{"compound": "In2Tl2Al3Sb7", "space_group": "R3m, no. 160", "method": "DFT-r2SCAN", "density [g/cm³]": 5.603, "mean distance to the nearest neighbour [Å]": 2.756, "lattice constant a [Å]": 4.542, "lattice constant c [Å]": 78.21, "mean distance from the Tl site to its 4 nearest neighbours [Å]": 2.844}
{"compound": "TiMnFePt", "space_group": "Pmmm, no. 47", "method": "DFT-r2SCAN", "remark": "doubtful", "volume [Å³ per atom]": 14.1}
{"compound": "MgTaAg6", "space_group": "P4/mmm, no. 123", "method": "DFT-PBEsol", "density of states within about 0.2 eV of the Fermi level [states/eV per atom]": 0.652}
{"compound": "Ba2CuO3", "space_group": "Immm, no. 71", "method": "MS2", "density of states within about 0.2 eV of the Fermi level [states/eV per atom]": 0.114}
{"compound": "LuGaO3", "space_group": "Pm-3m", "method": "MACE-MPA-0 (machine-learned potential)", "bulk modulus [GPa]": 196}
{"compound": "As2S2Se", "space_group": "R3m", "method": "HSE06+D3", "lattice constant a [Å]": 3.635, "lattice constant c [Å]": 27.55, "density [g/cm³]": 4.628, "mean distance to the nearest neighbour [Å]": 2.550, "shortest distance from Se to its first shell of neighbours [Å]": 2.568, "longest distance from Se to its first shell of neighbours [Å]": 2.568}
{"compound": "CdHg3S2Te2", "space_group": "R3m, no. 160", "system": "+2% uniaxial strain parallel to [1-100]", "method": "MACE-MPA-0 (machine-learned potential)", "volume [Å³ per atom]": 32.2}
{"compound": "Zr3CdC", "space_group": "Cmcm, no. 63", "method": "MACE-MPA-0 (machine-learned potential)", "volume [Å³ per atom]": 19.1}